crystal  symmetry  system  theory  remark  result  observed
L12 FeNi3  -  -  PBEsol  -  DOS near E_F (about ±0.2 eV) 0.758 states/eV per atom; spin polarisation near the Fermi level -58.88 %; G_H 106.8 GPa; VRH-averaged elastic modulus E 276.3 GPa; elastic constant C11 312.7 GPa; elastic constant C12 177.1 GPa  C11 = 246 GPa (298 K), C12 = 148 GPa (298 K)
TiZrN2  P-6m2  +3% biaxial strain in the (10-10) plane  revTPSS  -  DOS near E_F (about ±0.2 eV) 0.310 states/eV per atom; average v_F 5.056 10⁵ m/s  -
Ga2CaH2  P-3m1, #164  -  r²SCAN  -  DOS near E_F (about ±0.2 eV) 0.043 states/eV per atom  -
InAuCoZr2  Cmmm, #65  -  r²SCAN  doubtful: the k-mesh, or the interpolation on it, may be too coarse  DOS near E_F (about ±0.2 eV) 0.501 states/eV per atom  -